At the r2SCAN level, Ge4MnSe5 (space group I4) shows a me* of 0.32 m_e.

At the r2SCAN+U level, CeCs2F6Tl (space group Fm-3m) shows a me* of 8.80 m_e.

At the r2SCAN level, Rb4SiO4 (space group P-1) shows a me* of 0.46 m_e.

At the r2SCAN+rVV10 level, BaCsPS4 (space group Pnma) shows a me* of 0.67 m_e.

According to r2SCAN+rVV10, C16H15N3O4 (space group P-1) has a me* of 12.00 m_e.

According to r2SCAN, SrGa2Sb2O7 (space group R32) has a me* of 0.94 m_e.

According to r2SCAN+U+rVV10, Cl5MnRa (space group Cc) has a me* of 4.10 m_e.

At the r2SCAN level, AgGeLiS4Sr (space group I-4) shows a me* of 0.49 m_e.

According to r2SCAN, O9V2Zn4 (space group P-3c1) has a me* of 1.70 m_e.

At the r2SCAN+rVV10 level, PRhS4 (space group P-1) shows a me* of 1.20 m_e.

According to r2SCAN, CaCsCuH4 (space group P21/m) has a me* of 0.91 m_e.

At the r2SCAN+rVV10 level, C11H12BrClN2O2 (space group P-1) shows a me* of 5.20 m_e.

At the r2SCAN level, w-BN (space group P63mc) shows a me* of 0.41 m_e.

According to r2SCAN, N6Na3PaPu2 (space group C2/m) has a me* of 0.54 m_e.

According to r2SCAN+rVV10, RbKCaCl4 (space group I4mm) has a me* of 0.47 m_e.

At the r2SCAN level, B10Ba2H2Na2O19 (space group C2) shows a me* of 0.66 m_e.

According to r2SCAN+rVV10, Br4GaIn2Tl (space group P2/m) has a me* of 0.31 m_e.

According to r2SCAN+rVV10, Br5CsHgK2 (space group Immm) has a me* of 0.62 m_e.

At the r2SCAN level, HfO9Ra3Sn2 (space group P-3m1) shows a me* of 0.30 m_e.

At the r2SCAN+U level, Tl2CaFeF6 (space group I4/mmm) shows a me* of 0.47 m_e.

At the r2SCAN+rVV10 level, O6PbV2 (space group C2/m) shows a me* of 9.00 m_e.

At the r2SCAN+rVV10 level, Dy3ErS8Tl4 (space group R-3m) shows a me* of 0.98 m_e.

At the r2SCAN level, La2O6PtZn (space group C2/m) shows a me* of 1.20 m_e.

At the r2SCAN+rVV10 level, C15H9F5N2O (space group P-1) shows a me* of 3.80 m_e.

At the r2SCAN level, Li2Rb2S4Zr (space group C2/m) shows a me* of 0.68 m_e.

According to r2SCAN, Ce4HfO10 (space group R-3m) has a me* of 18.00 m_e.

At the r2SCAN+rVV10 level, BrIMg (space group C2/m) shows a me* of 0.31 m_e.

At the r2SCAN+rVV10 level, SrYb2SbBr3 (space group P4/mmm) shows a me* of 0.33 m_e.

According to r2SCAN+U, CuNi2O6Te (space group P1) has a me* of 4.80 m_e.

At the r2SCAN+U level, GeO4U (space group I41/amd) shows a me* of 7.10 m_e.

At the r2SCAN+rVV10 level, GaInTe3 (space group Cc) shows a me* of 0.34 m_e.

According to r2SCAN+U, Ni2O8SrV2 (space group I41cd) has a me* of 7.20 m_e.